{"formula": "Nb15PbB16", "sg": "Cmm2", "xc": "r2SCAN meta-GGA", "formation enthalpy [eV per atom]": -0.66}
{"formula": "triclinic LuGa₂₈Al₃O₄₈", "sg": "#1", "xc": "r2SCANh", "formation enthalpy [eV per atom]": -2.27}
{"formula": "thiospinel CoRh₂S₄", "xc": "r2SCAN meta-GGA", "formation enthalpy [eV per atom]": -0.61}
{"formula": "orthorhombic Zn₂AlO₂N", "sg": "#36", "xc": "HSE06+D3", "formation enthalpy [eV per atom]": -1.61}
{"formula": "orthorhombic TlTaSe₃", "sg": "#62", "xc": "HSE06+D3", "formation enthalpy [eV per atom]": -0.71}
{"formula": "chalcopyrite-type CuPN₂", "xc": "HSE06 hybrid DFT", "formation enthalpy [eV per atom]": -0.26}
{"formula": "monoclinic AgCd₂GaSe₄", "sg": "#8", "xc": "HSE06+D3", "formation enthalpy [eV per atom]": -0.56}
{"formula": "hexagonal Sc₆As₂S", "sg": "#189", "xc": "r2SCAN meta-GGA", "formation enthalpy [eV per atom]": -1.12}
{"formula": "rhombohedral Nb₈Al₁₆C₂₀F", "sg": "#166", "case": "treated as non-magnetic", "xc": "r2SCAN meta-GGA", "formation enthalpy [eV per atom]": -0.30}
{"formula": "triclinic CaMg₈Cd₃S₁₂", "sg": "#1", "xc": "r2SCANh", "formation enthalpy [eV per atom]": -1.50}
{"formula": "stannite-type Cu₂MgSnS₄", "xc": "r2SCAN meta-GGA", "formation enthalpy [eV per atom]": -0.74}
{"formula": "hcp Mn", "sg": "#194", "case": "treated as non-magnetic", "xc": "r2SCAN meta-GGA", "formation enthalpy [eV per atom]": 0.54, "experiment": "Mn (β, P4332): formation enthalpy 2 kJ/mol (298 K)"}